DFT results

* CoCs₃Cl₅ (No. 140): r²SCAN+U+rVV10 and HSE06 static dielectric constant 5.5
* CuNb3O8 (P21/c), holes: HSE06 with spin–orbit coupling (remark: The holes are so heavy that they may hop rather than move in bands, which the calculation assumes) Seebeck coefficient at 900 K (doping 1e+18 per cm³) 814 μV/K, Seebeck coefficient at 900 K (doping 1e+19 per cm³) 623 μV/K, Seebeck coefficient at 900 K (doping 1e+20 per cm³) 424 μV/K, Seebeck coefficient at 900 K (doping 1e+21 per cm³) 225 μV/K